DFT results

trigonal PbZr2Ba3O9 [P-3m1]; DD-RSH-CAM; computed widest gap near the Fermi level 5.630 eV; computed gap between filled and empty levels 5.630 eV
orthorhombic Al3BP2As2 [Pmm2]; HSE06; computed widest gap near the Fermi level 1.418 eV; computed gap between filled and empty levels 1.418 eV
hexagonal cesium hydride [P-6m2]; r²SCANh; computed widest gap near the Fermi level 3.693 eV; computed gap between filled and empty levels 3.693 eV; vs lab value: CsH (Fm-3m): band gap = 4.4 eV (at zero pressure)
monoclinic Sc5Y3N8 [C2/m], substitutional As impurity at the N site (site 1 of 4), 1 in 16; HSE06; computed widest gap near the Fermi level 0.665 eV; computed gap between filled and empty levels 0.665 eV
tetragonal AlAgSiTe4 [I-4]; HSE06; computed widest gap near the Fermi level 1.950 eV; computed gap between filled and empty levels 1.950 eV
monoclinic Al3InAsSb3 [Pm], neutral As on the Sb site (next to 4 Al), 32-atom cell; DD-r²SCANH; computed widest gap near the Fermi level 0.950 eV; computed gap between filled and empty levels 0.950 eV
monoclinic Ga2Mg3GeO8 [Cm], neutral Ga vacancy (site 1 of 2), 28-atom cell; DSH (remark: doubtful); computed widest gap near the Fermi level 2.471 eV
zinc-blende beryllium selenide [F-43m]; LDA; computed widest gap near the Fermi level 2.498 eV; computed gap between filled and empty levels 2.498 eV; vs lab value: band gap = 4.3 eV (adamantine, 300 K)
tetragonal ordered Zr0.25Ti0.75O2 [P-4m2], neutral Ti vacancy (site 2 of 2), 48-atom cell; r²SCAN+D3(BJ)-ATM; computed widest gap near the Fermi level 1.731 eV; computed gap between filled and empty levels 0.000 eV
trigonal Cd3MgSe2Te2 [P3m1]; HSE06; computed widest gap near the Fermi level 1.151 eV; computed gap between filled and empty levels 1.151 eV
orthorhombic-II hafnium oxide, substitutional Sn impurity at the Hf site, 1 in 8; HISS; computed widest gap near the Fermi level 5.410 eV; computed gap between filled and empty levels 5.410 eV; vs lab value: undoped HfO2 (phase not stated): band gap = 5.65 eV (indirect)
CaCrP2O7 [P-1], neutral Ca vacancy, 44-atom cell; HSE06 (remark: not the ground state); computed widest gap near the Fermi level 1.697 eV; computed gap between filled and empty levels 1.697 eV; net spin moment of the cell 14 μB; largest spin moment on one atom 3.317 μB
monoclinic ordered Sn0.2Si0.8C [Cm], substitutional B impurity at the C site (site 2 of 5), 1 in 15; r2SCAN; computed widest gap near the Fermi level 1.328 eV; computed gap between filled and empty levels 0.000 eV
tetragonal ordered Hg0.2Zn0.8S [I-4]; DD-PBE0; computed widest gap near the Fermi level 2.639 eV; computed gap between filled and empty levels 2.639 eV
AgTeO3 [P21/m], Zn substituting for Ag (3-fold site), 25% Zn; HSE06; computed widest gap near the Fermi level 1.987 eV; computed gap between filled and empty levels 0.000 eV
tetragonal CZTS [I-4], substitutional Ag impurity at the Zn site, 1 in 4; HSE06; computed widest gap near the Fermi level 1.166 eV; computed gap between filled and empty levels 0.000 eV